Simulation summary

## InSb6ScSe8Te4, two-dimensional (2D) nanosheet
r²SCAN results
average nearest-neighbor distance ⟨dNN⟩: 2.800 Å
vertical height h between the lowest and highest atoms: 6.908 Å
lattice constant a: 8.178 Å
b: 14.27 Å
average bond length from Sc to its 6 closest atoms: 2.774 Å
average bond length from In to its 6 closest atoms: 2.839 Å

## AuIn2Pd, thin (110)-oriented layer, thickness ~12 Å, Sb replacing the outermost In atoms
PBEsol results
average nearest-neighbor distance ⟨dNN⟩: 2.808 Å
vertical height h between the lowest and highest atoms: 9.817 Å
nearest-neighbour distance from a substitution site to the rest of the slab: 2.856 Å

## Hg2MgSe5Zn2(100) surface (I-4m2, no. 119), 8.3 Å thick layer
HSE06 results
average nearest-neighbor distance ⟨dNN⟩: 2.496 Å
extent of the slab's atomic coordinates along the surface normal: 7.004 Å
shortest interatomic distance: 2.410 Å

## MoS3SeW (C2/m, no. 12), two-dimensional (2D) nanosheet, 1-layer
r2SCAN+D3(BJ) results
average nearest-neighbor distance ⟨dNN⟩: 2.422 Å
vertical height h between the lowest and highest atoms: 3.269 Å
lattice constant a: 3.202 Å
b: 5.546 Å

## Br3CsZn(110) surface (C2/m, no. 12), 7.7 Å thick layer
HSE06 results
average nearest-neighbor distance ⟨dNN⟩: 2.643 Å
extent of the slab's atomic coordinates along the surface normal: 6.644 Å
shortest interatomic distance: 2.338 Å

## TaGeSb (P4/nmm), (100) surface, 11.1 Å film
r²SCAN results
average nearest-neighbor distance ⟨dNN⟩: 2.719 Å
extent of the slab's atomic coordinates along the surface normal: 9.429 Å
shortest interatomic distance: 2.561 Å

## Cd2HgS3(100) surface (Cmc21, no. 36), 12.4 Å thick layer
HSE06 results
average nearest-neighbor distance ⟨dNN⟩: 2.502 Å
extent of the slab's atomic coordinates along the surface normal: 10.79 Å
shortest interatomic distance: 2.462 Å

## Cd2SeTe(100) surface (P4/nmm, no. 129), 4.2 Å thick layer
r²SCAN results
average nearest-neighbor distance ⟨dNN⟩: 2.687 Å
extent of the slab's atomic coordinates along the surface normal: 2.814 Å
shortest interatomic distance: 2.603 Å

## Mo4Ta5(100) surface (I4/mmm, no. 139), 9.6 Å thick layer
r²SCAN results
average nearest-neighbor distance ⟨dNN⟩: 2.690 Å
extent of the slab's atomic coordinates along the surface normal: 8.175 Å
shortest interatomic distance: 2.573 Å

## GaY3Zn2(110) surface (P4/mmm, no. 123), 7.5 Å thick layer
r²SCAN results
average nearest-neighbor distance ⟨dNN⟩: 3.028 Å
extent of the slab's atomic coordinates along the surface normal: 5.024 Å
shortest interatomic distance: 2.994 Å

## Ni2SnTi2(100) surface (P42/mnm, no. 136), 13.5 Å thick layer
r²SCAN results
average nearest-neighbor distance ⟨dNN⟩: 2.492 Å
extent of the slab's atomic coordinates along the surface normal: 12.26 Å
shortest interatomic distance: 2.351 Å

## HT-TiPtGe (Pnma), (001) surface, 3.7 Å film
r²SCAN results
average nearest-neighbor distance ⟨dNN⟩: 2.549 Å
extent of the slab's atomic coordinates along the surface normal: 2.462 Å
shortest interatomic distance: 2.511 Å

## Pd4BiAs3 (Imm2), (010) surface, 6.0 Å film
r²SCAN results
average nearest-neighbor distance ⟨dNN⟩: 2.533 Å
extent of the slab's atomic coordinates along the surface normal: 4.895 Å
shortest interatomic distance: 2.480 Å

## Br6Rb2Zr(111) surface (Fm-3m, no. 225), 12.3 Å thick layer
HSE06 results
average nearest-neighbor distance ⟨dNN⟩: 2.863 Å
extent of the slab's atomic coordinates along the surface normal: 9.337 Å
shortest interatomic distance: 2.607 Å

## Al2GaTi3(100) surface (C2/m, no. 12), 16.9 Å thick layer
r²SCAN results
average nearest-neighbor distance ⟨dNN⟩: 2.773 Å
extent of the slab's atomic coordinates along the surface normal: 15.62 Å
shortest interatomic distance: 2.713 Å

## GeNi2V, thin (010)-oriented layer, slab thickness of about 8 Å, indexed in the ordered cell, Ni atoms nearest the surface replaced with Pt
PBEsol results
average nearest-neighbor distance ⟨dNN⟩: 2.398 Å
vertical height h between the lowest and highest atoms: 6.232 Å
nearest-neighbour distance from a substitution site to the rest of the slab: 2.501 Å